Calculated properties

- cubic Laves phase Al2Lu: r²SCAN shear modulus 73 GPa, Young's modulus 174 GPa
- S2Y3Zn (space group Cmcm): r²SCAN shear modulus 47 GPa, Young's modulus 119 GPa
- NiPd3Si4 (space group P2_1/m): r²SCAN shear modulus 70 GPa, Young's modulus 185 GPa
- AlBrCa2O3 (space group P4/nmm): r²SCAN shear modulus 33 GPa, Young's modulus 79 GPa